Calculated properties

Crystal & Space group & Theory & Remark & Result \\
\hline
intermetallic Nb$_{3}$Ru$_{2}$Mo & Amm2, #38 & HSE06 & - & cell volume per atom 15.9 Å^3/atom \\
intermetallic SrCu$_{3}$Ag$_{2}$ & P6/mmm, #191 & OFR2 & doubtful & density of electronic states g(E) within roughly 0.2 eV on either side of the Fermi level 0.441 states/eV per atom \\